Calculated properties

boralsilite (Al16Si2B6O37) by r2SCAN → energy above the hull (EAH) 0.0 meV/atom, energy of cohesion 6.55 eV/atom, D_calc 3.07 g/cm3